We ran r2SCAN+rVV10 on the reaction Ru(PhEt)(Et-chd) → Ru(PhEt)* + Et-chd (Ru(PhEt)(Et-chd) = (1-ethyl-1,4-cyclohexadiene)(ethylbenzene)ruthenium) at a full inhibitor layer of acetic acid (bound by AcOH + OH* → C2H3O2* + H2O; 3.4 per nm²), less one molecule per cell, on amorphous SiO₂ with 4.1 OH per 100 Å² of surface (surface cell area 1.45 nm²) (remark: not checked against measurements; from a constrained structure, not a true saddle; one patch of a glass that a learned potential made; the constraint may raise the top; the slab has a lower form; the true top may be higher) and found that its transition-state energy referenced to the reactants at infinite separation is 1.77 eV and its ΔETS, inhibited minus uninhibited surface, each at its best site is 1.47 eV.
When wurtzite Al0.67Sc0.33N with Y on 2.08% of the cation sites (stress-free, one quasi-random Al31Sc16YN48 cell, single domain) is calculated with PBEsol (remark: not checked against measurements), the elastic constant C11 is 289 GPa, the elastic constant C12 is 147 GPa, the elastic constant C13 is 133 GPa, the elastic constant C33 is 180 GPa and the elastic constant C44 is 96 GPa.
We ran PBEsol on Ag ad-cluster of 6 atoms on Cu(100) (unreacted with the surface) (remark: the same calculation in r2SCAN+rVV10 missed its lab check; a larger cell may hold a lower, longer shape) and found that its energy of the heaped or upright form less the flat-lying form is 0.69 eV.
When vacancy-assisted Ag migration in cubic W in #229 (W-site substitutional–vacancy pair, vacancy also on the W site) is calculated with PBEsol on r2SCAN geometries (remark: not checked against measurements), the activation energy for migration in three dimensions is 1.81 eV, the energy of the highest solute–vacancy exchange transition state above the lowest-energy solute–vacancy pair is 0.61 eV and the binding energy of the solute–vacancy pair (positive values mean binding) is 0.59 eV.